Crystal  System  Method  Remark  E_B(O 1s) − ⟨E_B(O 1s, defect-free film)⟩ [eV]
melt-quenched amorphous InGaZnO4 (quench rate 3 K/ps)  O atom (neighbours Ga at 1.86 Å (which has 4 O), Ga at 1.99 Å (5 O), In at 2.23 Å (5 O), In at 2.28 Å (5 O); 2.23 Å from the defect) at an O vacancy holding one H (charge -1; as H on metal; the missing O was bonded to 3 In; nearest metals In at 1.6 Å, In at 2.1 Å, In at 2.2 Å, Ga at 2.9 Å and Ga at 3.5 Å)  LAK ΔSCF on r2SCAN geometries  not checked against measurements; a learned potential made the glass; metals trap two of the electrons, and in HSE06 such forms are almost never as stable as charge +1; without the cell's charged background, about 0.2 eV higher per unit of positive charge  0.33